Computed values

With WC, we obtain for L12 AuCu3 a DOS within ~0.4 eV of EF of 0.275 states/eV per atom.
With r2SCAN+SOC, we obtain for a Ca-on-Sr substitution in SrAuSi (space group P-3m1, No. 164) (1-in-18 replacement) a DOS within ~0.4 eV of EF of 0.533 states/eV per atom.
Calculations on a Mn-on-Sc substitution in ScCoNiGa (space group F-43m, No. 216) (1-in-8 replacement) with r2SCAN yield a DOS within ~0.4 eV of EF of 0.311 states/eV per atom, a spin polarization around the Fermi energy of 55.21 %, a net magnetic moment of the simulation cell (spin only) of 12.3 μB and a largest local spin magnetic moment μ_spin of 3.348 μB.
Calculations on Ti4C2SnPb (space group P2/m, No. 10) with WC yield a DOS within ~0.4 eV of EF of 0.632 states/eV per atom.
Calculations on Ta3Nb5As3P5 (space group P1) with SG4 yield a DOS within ~0.4 eV of EF of 0.230 states/eV per atom.
With HSE06, we obtain for Cu3NiTe2Se2 (space group Cmm2, No. 35) (remark: doubtful: the cells may differ in a second way, such as a distortion that only some of them made, so their differences needn't come from the stated change) a DOS within ~0.4 eV of EF of 0.383 states/eV per atom and a ΔH_mix relative to Cu3NiTe4 (P-43m) and Cu3NiSe4 (P-43m) of -21.98 meV per atom.
With LDA, we obtain for Sn3Si4C3 (space group Cm, No. 8) a DOS within ~0.4 eV of EF of 0.190 states/eV per atom.
With HSE12s, we obtain for AuSb2S2 (space group P-1, No. 2) a DOS within ~0.4 eV of EF of 0.186 states/eV per atom.
Calculations on NbW3S2Se6 (space group Imm2, No. 44) with r2SCAN yield a DOS within ~0.4 eV of EF of 0.323 states/eV per atom.
With MS-B86bl, we obtain for a Sb-on-Sn substitution in Si2GeSn (space group Imm2, No. 44) (1-in-8 replacement) a DOS within ~0.4 eV of EF of 0.185 states/eV per atom.
With SCAN+rVV10, we obtain for AgNi5Te8 (space group I-4m2, No. 119) a DOS within ~0.4 eV of EF of 0.610 states/eV per atom.
Calculations on neutral antisite Ga on the Au sublattice (11-fold site) in Au8Ga2Sb (space group P-1, No. 2) (supercell size: 33 atoms) with r2SCAN yield a DOS within ~0.4 eV of EF of 0.302 states/eV per atom.
With LDA, we obtain for PbNbO3 (space group Pm-3m) a DOS within ~0.4 eV of EF of 0.366 states/eV per atom.
Calculations on P substituting for Sb (5-fold site) in LaCu2Sb2 (space group Cmme) (1 in 12) with HSE06 yield a DOS within ~0.4 eV of EF of 0.223 states/eV per atom.
Calculations on Ta5Nb4 (space group Fmmm, No. 69) with MS-B86bl yield a DOS within ~0.4 eV of EF of 1.349 states/eV per atom.
With r2SCAN+SOC, we obtain for In substituting for Nb in D022 NbPd3 (space group I4/mmm) (1 in 9) a DOS within ~0.4 eV of EF of 0.461 states/eV per atom.
With TM, we obtain for a neutral vacant vanadium site (site 2 of 3) in ZrV3Mo2N6 (space group P3m1, No. 156) (supercell size: 48 atoms) a DOS within ~0.4 eV of EF of 0.519 states/eV per atom.
Calculations on a neutral vacant Pd site in Ba2Pd6SnP (space group R-3m, No. 166) (supercell size: 30 atoms) with HSE06 (remark: doubtful: the average over energy may be far from the value at the Fermi level itself, and can even change the other way) yield a DOS within ~0.4 eV of EF of 0.320 states/eV per atom.
With r2SCAN, we obtain for Ag2SbF8 (space group C2/m, No. 12) a DOS within ~0.4 eV of EF of 0.234 states/eV per atom.
Calculations on a Sn-on-Sb substitution in Sc4CSb2 (space group I4/mmm, No. 139) (1-in-10 replacement) with PBEsol yield a DOS within ~0.4 eV of EF of 0.710 states/eV per atom.
Calculations on Mn9Fe3Co2Ge2 (space group Pm, No. 6) with PBEsol (remark: doubtful) yield a DOS within ~0.4 eV of EF of 1.157 states/eV per atom, a spin polarization around the Fermi energy of 24.94 %, a largest local spin magnetic moment μ_spin of 2.110 μB and a ΔH_mix relative to Fe6CoGe (R-3m) and Mn6CoGe (R-3m) of 12.41 meV per atom.
Calculations on Ru2Rh2Co3 (space group Cm, No. 8) with r2SCAN yield a DOS within ~0.4 eV of EF of 1.039 states/eV per atom, a spin polarization around the Fermi energy of -33.25 % and a largest local spin magnetic moment μ_spin of 2.068 μB.
With r2SCAN, we obtain for a neutral vacant S site in La3Sb2S (space group P-3m1, No. 164) (supercell size: 24 atoms) a DOS within ~0.4 eV of EF of 0.441 states/eV per atom.
Calculations on NbNiAs (space group Pnma) with r2SCAN yield a DOS within ~0.4 eV of EF of 0.368 states/eV per atom.